Computed values

* 2H-molybdenum ditelluride, -1% uniaxial strain along [0001]: PBEsol+DMFT largest lasting moment of a d shell in the paramagnet 0.000 μB, largest instantaneous moment of a d shell 1.786 μB
* Cs2KCuF6 (Fm-3m), -1.6% biaxial strain in the (111) plane: PBEsol+DMFT largest lasting moment of a d shell in the paramagnet 1.793 μB, largest instantaneous moment of a d shell 1.841 μB
* full-Heusler TiNi2Sn: PBEsol+DMFT largest lasting moment of a d shell in the paramagnet 0.115 μB, largest instantaneous moment of a d shell 1.621 μB, mass enhancement of the quasiparticles 1.287
* TaV3Ga4 (Cm): PBEsol+DMFT largest lasting moment of a d shell in the paramagnet 0.225 μB, largest instantaneous moment of a d shell 1.873 μB, mass enhancement of the quasiparticles 1.251
* Zr2NiS4 (Cm): PBEsol+DMFT largest lasting moment of a d shell in the paramagnet 0.016 μB, largest instantaneous moment of a d shell 1.004 μB
* ruthenium tetraphosphide (C222_1): PBEsol+DMFT largest lasting moment of a d shell in the paramagnet 0.000 μB, largest instantaneous moment of a d shell 1.348 μB
* K2MnI5Br (I4mm): PBEsol+DMFT largest lasting moment of a d shell in the paramagnet 3.732 μB, largest instantaneous moment of a d shell 3.902 μB
* Co2Pt2IrAl (P4mm): PBEsol+DMFT largest lasting moment of a d shell in the paramagnet 1.626 μB, largest instantaneous moment of a d shell 1.925 μB, mass enhancement of the quasiparticles 3.227
* LiTiPdGa (F-43m): PBEsol+DMFT largest lasting moment of a d shell in the paramagnet 0.044 μB, largest instantaneous moment of a d shell 1.661 μB
* NiAl4Si (P4/mmm): PBEsol+DMFT largest lasting moment of a d shell in the paramagnet 0.012 μB, largest instantaneous moment of a d shell 0.949 μB, mass enhancement of the quasiparticles 1.025
* NbW (Cmmm): PBEsol+DMFT largest lasting moment of a d shell in the paramagnet 0.056 μB, largest instantaneous moment of a d shell 1.710 μB, mass enhancement of the quasiparticles 1.044
* VCo3S4 (P-43m): PBEsol+DMFT largest lasting moment of a d shell in the paramagnet 0.468 μB, largest instantaneous moment of a d shell 1.781 μB, mass enhancement of the quasiparticles 1.725
* BaMo2O4 (I4_1/amd), on the lattice of CaMo2O4: PBEsol+DMFT largest lasting moment of a d shell in the paramagnet 1.497 μB, largest instantaneous moment of a d shell 2.083 μB
* L11 PtPd: PBEsol+DMFT largest lasting moment of a d shell in the paramagnet 0.094 μB, largest instantaneous moment of a d shell 0.745 μB, mass enhancement of the quasiparticles 1.082
* Fe2NiB2 (P2/m): PBEsol+DMFT largest lasting moment of a d shell in the paramagnet 0.989 μB, largest instantaneous moment of a d shell 1.963 μB, mass enhancement of the quasiparticles 2.500
* SrRhZnAl2 (I4mm): PBEsol+DMFT largest lasting moment of a d shell in the paramagnet 0.000 μB, largest instantaneous moment of a d shell 1.044 μB, mass enhancement of the quasiparticles 1.024
* HfCrSi2C4 (P3m1), on the lattice of HfTaSi2C4: PBEsol+DMFT largest lasting moment of a d shell in the paramagnet 1.788 μB, largest instantaneous moment of a d shell 2.445 μB
* NbV3C4 (Pm-3m): PBEsol+DMFT largest lasting moment of a d shell in the paramagnet 0.159 μB, largest instantaneous moment of a d shell 1.739 μB, mass enhancement of the quasiparticles 1.190
* LiRuP2O6 (R3): PBEsol+DMFT largest lasting moment of a d shell in the paramagnet 0.956 μB, largest instantaneous moment of a d shell 1.375 μB
* vanadium ditelluride (P6_3mc): PBEsol+DMFT largest lasting moment of a d shell in the paramagnet 1.178 μB, largest instantaneous moment of a d shell 2.190 μB, mass enhancement of the quasiparticles 2.170
* CsVS2 (C2/c), -2% uniaxial strain along [010]: PBEsol+DMFT largest lasting moment of a d shell in the paramagnet 0.778 μB, largest instantaneous moment of a d shell 1.845 μB, mass enhancement of the quasiparticles 1.994
* PdGa7 (Fm-3m): PBEsol+DMFT largest lasting moment of a d shell in the paramagnet 0.017 μB, largest instantaneous moment of a d shell 0.729 μB, mass enhancement of the quasiparticles 1.004
* MgScNi (I4mm): PBEsol+DMFT largest lasting moment of a d shell in the paramagnet 0.047 μB, largest instantaneous moment of a d shell 0.960 μB, mass enhancement of the quasiparticles 1.099
* SrCaRu2Ge2 (P4mm): PBEsol+DMFT largest lasting moment of a d shell in the paramagnet 0.055 μB, largest instantaneous moment of a d shell 1.412 μB, mass enhancement of the quasiparticles 1.083